Calculated properties

the aqueous equilibrium [NbOCl(OH)3(H2O)]⁻ ⇌ [NbOCl(OH)4]²⁻ + H⁺
functional: r2SCAN-D4/SMD//B3LYP-D4 with no outer waters and a literature proton hydration energy
remark: the same calculation in ωB97M-V/SMD missed its lab check; the method's mean absolute error on like measurements is 4.0 log units
pKa (25 °C): 10.0

solution-phase equilibrium [Pd(OH)$_3$(H$_2$O)$_3$]⁺ ⇄ [Pd(OH)$_4$(H$_2$O)$_2$] + H⁺ (solvent: water)
functional: DLPNO-CCSD(T)/CBS//B3LYP-D4 plus ωB97M-V/SMD solvation with no outer waters and a literature proton hydration energy
remark: the same calculation in ωB97M-V/SMD missed its lab check; the method's mean absolute error on like measurements is 4.4 log units
pKa (25 °C): 3.3

formation of the [MoO$_2$(C$_6$H$_4$O$_2$)(OH)(H$_2$O)]⁻ anion by H⁺ release from aqueous [MoO$_2$(C$_6$H$_5$O$_2$)(OH)(H$_2$O)], ligand, in any protonation state: catecholate
functional: PBE0-D3(BJ)/SMD//B3LYP-D4 with 12 explicit outer waters
remark: the same calculation in ωB97M-V/SMD missed its lab check; the method's mean absolute error on like measurements is 2.2 log units
pKa (25 °C): 5.5

solution-phase equilibrium [AlF$_2$(H$_2$O)$_4$]⁺ ⇄ [AlF$_2$(OH)(H$_2$O)$_3$] + H⁺ (solvent: water)
functional: ωB97M-V/SMD//B3LYP-D4 with no outer waters and a literature proton hydration energy
remark: this method missed its lab check; the method's mean absolute error on like measurements is 4.1 log units
pKa (25 °C): 3.9
standard reaction free energy ΔG° at 25 °C: 22.2 kJ mol⁻¹

formation of the [TaO(H$_3$SiO$_4$)(OH)$_3$(H$_2$O)]⁻ anion by H⁺ release from aqueous [Ta(H$_3$SiO$_4$)(OH)$_4$(H$_2$O)], ligand, in any protonation state: silicate
functional: ωB97M-V/SMD//B3LYP-D4 with 12 explicit outer waters
remark: this method missed its lab check; the method's mean absolute error on like measurements is 1.6 log units
pKa (25 °C): 7.3
standard reaction free energy ΔG° at 25 °C: 41.9 kJ mol⁻¹

[FeCl$_2$(H$_2$O)$_4$]⁺ = [FeCl$_2$(OH)(H$_2$O)$_2$] + H$_2$O + H⁺ (aqueous)
functional: PBE0-D3(BJ)/SMD//B3LYP-D4 with 12 explicit outer waters
remark: the same calculation in ωB97M-V/SMD missed its lab check; the method's mean absolute error on like measurements is 2.2 log units
pKa (25 °C): 1.0

solution-phase equilibrium [CoCl$_2$(H$_2$O)$_4$]⁺ ⇄ [CoCl$_2$(OH)(H$_2$O)$_3$] + H⁺ (solvent: water)
functional: r2SCAN-D4/SMD//B3LYP-D4 with 12 explicit outer waters
remark: the same calculation in ωB97M-V/SMD missed its lab check; the method's mean absolute error on like measurements is 2.6 log units; a species often fell apart among outer waters
pKa (25 °C): 4.5

formation of the [CrO$_2$(O$_2$)(OH)]⁻ anion by H⁺ release from aqueous [CrO$_2$(O$_2$)(H$_2$O)], ligand, in any protonation state: peroxide
functional: ωB97M-V/SMD//B3LYP-D4 with 12 explicit outer waters plus a DLPNO-CCSD(T) correction found without them
remark: the same calculation in ωB97M-V/SMD missed its lab check; the method's mean absolute error on like measurements is 1.9 log units; a large T1 diagnostic
pKa (25 °C): 4.2

H⁺ dissociation from aqueous [Zn(OH)$_3$(H$_2$O)]⁻ to form [Zn(OH)$_4$]²⁻
functional: LC-ωPBE-D3(BJ)/SMD//B3LYP-D4 with no outer waters and a literature proton hydration energy
remark: the same calculation in ωB97M-V/SMD missed its lab check; the method's mean absolute error on like measurements is 4.1 log units
pKa (25 °C): 17.9

formation of the [Cu(C$_6$H$_4$O$_2$)(OH)(H$_2$O)]⁻ anion by H⁺ release from aqueous [Cu(C$_6$H$_4$O$_2$)(H$_2$O)$_2$], ligand, in any protonation state: catecholate
functional: ωB97M-V/SMD//B3LYP-D4 with 12 explicit outer waters
remark: this method missed its lab check; the method's mean absolute error on like measurements is 1.6 log units; a ligand is largely a radical, so the oxidation state is only formal
pKa (25 °C): 2.8
standard reaction free energy ΔG° at 25 °C: 16.1 kJ mol⁻¹

aqueous-phase deprotonation [In(C$_2$HO$_4$)(H$_2$O)$_6$]²⁺ → [In(C$_2$O$_4$)(H$_2$O)$_4$]⁺ + H⁺ + 2 H$_2$O, ligand, in any protonation state: oxalate
functional: ωB97M-V/SMD//B3LYP-D4 with 12 explicit outer waters
remark: this method missed its lab check; the method's mean absolute error on like measurements is 1.6 log units
pKa (25 °C): -5.5
standard reaction free energy ΔG° at 25 °C: -31.5 kJ mol⁻¹

aqueous-phase deprotonation reaction [Co(C$_6$H$_5$N$_3$)(H$_2$O)$_5$]²⁺ → [Co(C$_6$H$_4$N$_3$)(H$_2$O)$_5$]⁺ + H⁺, ligand, in any protonation state: benzotriazole
functional: PBE0-D3(BJ)/SMD//B3LYP-D4 with no outer waters and a literature proton hydration energy
remark: the same calculation in ωB97M-V/SMD missed its lab check; the method's mean absolute error on like measurements is 4.1 log units
pKa (25 °C): 6.5

the aqueous equilibrium C10H16N2O8 ⇌ C10H15N2O8⁻ + H⁺, ligand, in any protonation state: ethylenediaminetetraacetate
functional: ωB97M-V/C-PCM//B3LYP-D4 with no outer waters and a literature proton hydration energy
remark: the same calculation in ωB97M-V/SMD missed its lab check
pKa (25 °C): 3.5

the aqueous equilibrium [WF6(OH)]⁻ ⇌ [WOF6]²⁻ + H⁺
functional: r2SCAN-D4/SMD//B3LYP-D4 with no outer waters and a literature proton hydration energy
remark: the same calculation in ωB97M-V/SMD missed its lab check; the method's mean absolute error on like measurements is 4.0 log units
pKa (25 °C): -4.3

aqueous-phase deprotonation [Pb(NH$_3$)(H$_2$O)$_5$]²⁺ → [Pb(NH$_3$)(OH)(H$_2$O)$_2$]⁺ + H⁺ + 2 H$_2$O
functional: PBE0-D3(BJ)/SMD//B3LYP-D4 with 12 explicit outer waters
remark: the same calculation in ωB97M-V/SMD missed its lab check; the method's mean absolute error on like measurements is 2.2 log units
pKa (25 °C): 5.2

the aqueous equilibrium [WO3(H3SiO4)]⁻ ⇌ [WO3(H2SiO4)]²⁻ + H⁺, ligand, in any protonation state: silicate
functional: ωB97M-V/C-PCM//B3LYP-D4 with no outer waters and a literature proton hydration energy
remark: the same calculation in ωB97M-V/SMD missed its lab check
pKa (25 °C): 15.4

the aqueous equilibrium [Mn(HO2)(H2O)5]²⁺ ⇌ [Mn(O2)(H2O)4]⁺ + H2O + H⁺, ligand, in any protonation state: peroxide
functional: ωB97M-V/SMD//B3LYP-D4 with no outer waters and a literature proton hydration energy
remark: this method missed its lab check; the method's mean absolute error on like measurements is 4.1 log units; spin-contaminated
pKa (25 °C): -6.7
standard reaction free energy ΔG° at 25 °C: -38.2 kJ mol⁻¹

aqueous acid–base equilibrium C$_7$H$_7$N$_2$⁺ ⇌ H⁺ + C$_7$H$_6$N$_2$, ligand, in any protonation state: benzimidazole
functional: r2SCAN-D4/SMD//B3LYP-D4 with 12 explicit outer waters
remark: the method's mean absolute error on like measurements is 2.0 log units
pKa (25 °C): 3.5

ionic dissociation of HNCS in liquid H2O yielding NCS⁻ + H⁺, ligand, in any protonation state: thiocyanate
functional: ωB97M-V/SMD//B3LYP-D4 with 12 explicit outer waters plus a DLPNO-CCSD(T) correction found without them
remark: the method's mean absolute error on like measurements is 1.0 log units; a structure keeps a stray imaginary mode
pKa (25 °C): -3.2

aqueous deprotonation HSO$_4$⁻ → SO$_4$²⁻ + H⁺, ligand, in any protonation state: sulfate
functional: DLPNO-CCSD(T)/CBS//B3LYP-D4 plus ωB97M-V/SMD solvation with no outer waters and a literature proton hydration energy
remark: the same calculation in ωB97M-V/SMD missed its lab check; the method's mean absolute error on like measurements is 3.2 log units
pKa (25 °C): 8.7

H⁺ dissociation from aqueous [MoO$_3$(H$_3$SiO$_4$)]⁻ to form [MoO$_3$(H$_2$SiO$_4$)]²⁻, ligand, in any protonation state: silicate
functional: ωB97M-V/C-PCM//B3LYP-D4 with no outer waters and a literature proton hydration energy
remark: the same calculation in ωB97M-V/SMD missed its lab check
pKa (25 °C): 16.4

H⁺ dissociation from aqueous [VO$_2$F(OH)]⁻ to form [VO$_3$F]²⁻
functional: ωB97M-V/SMD//B3LYP-D4 with 12 explicit outer waters
remark: this method missed its lab check; the method's mean absolute error on like measurements is 1.6 log units
pKa (25 °C): 6.9
standard reaction free energy ΔG° at 25 °C: 39.2 kJ mol⁻¹

the aqueous equilibrium C2H4O2S ⇌ C2H3O2S⁻ + H⁺, ligand, in any protonation state: thioglycolate
functional: LC-ωPBE-D3(BJ)/SMD//B3LYP-D4 with no outer waters and a literature proton hydration energy
remark: the same calculation in ωB97M-V/SMD missed its lab check; the method's mean absolute error on like measurements is 3.8 log units
pKa (25 °C): 7.7

the aqueous equilibrium [Fe(C2H9N2)(OH)(H2O)4]³⁺ ⇌ [Fe(C2H8N2)(OH)(H2O)3]²⁺ + H2O + H⁺, ligand, in any protonation state: ethylenediamine
functional: ωB97M-V/SMD//B3LYP-D4 with no outer waters and a literature proton hydration energy
remark: this method missed its lab check; the method's mean absolute error on like measurements is 4.1 log units
pKa (25 °C): -3.5
standard reaction free energy ΔG° at 25 °C: -20.1 kJ mol⁻¹